* Cu3InTe4 (copper indium telluride) (P-4m2): r2SCAN+rVV10 heat of formation -0.17 eV/atom
* Ga2SiTe (I-42d): r2SCAN+rVV10 volumetric mass density 4.81 g/cm^3, energy relative to competing phases 28 meV/atom, atomization energy per atom 3.53 eV/atom
* Tb3Mn2C6 (terbium manganese carbide) (P63/m): r2SCAN (remark: 4f levels left out) calculated bandgap energy 0.00 eV
* OsSbTe (P21/c): HSE06 cell volume per atom 22.0 Å³ per atom
* B4Fe3GdO12 (P3121): r2SCAN+U largest atom-resolved magnetic moment 6.90 μ_B, Js 0.00 T, energy of the lowest non-ferromagnetic order relative to the ferromagnetic state -17 meV per magnetic atom
* MgFe2O4 (magnesium iron oxide) (Imma): r2SCAN+U heat of formation -2.11 eV/atom; vs lab value: MgFe2O4 (magnesioferrite, Fd-3m): formation enthalpy -1440 kJ/mol (298 K)
* intermetallic BaAl5 (P6/mmm), (11-22) face: r2SCAN+rVV10 specific surface energy 0.97 J m-2
* GaAlSe3 (gallium aluminum selenide) (Cc): r2SCAN+rVV10 rigidity modulus 25 GPa, E-modulus 61 GPa
* Ca3Ga4O9 (calcium gallium oxide) (Cmm2): the study of doping limits (r2SCAN, against HSE06's band edges) n-type Fermi-level limit below EC -0.16 eV, p-type doping limit above the VBM 1.19 eV
* moganite (O2Si), Bi_Si: r2SCAN, against HSE06's band edges acceptor level above the VBM 3.95 eV, deepest defect transition level, from the nearer of the VBM and CBM 3.82 eV, defect emission peak energy 2.69 eV, classical carrier capture barrier ΔEb 1.61 eV
* HfTi2O6 (hafnium titanium oxide) (C2/m): HSE06 calculated direct band gap 4.89 eV
* intermetallic V2TcRu (Fm-3m): r2SCAN magnetization M 0.16 Bohr magnetons per atom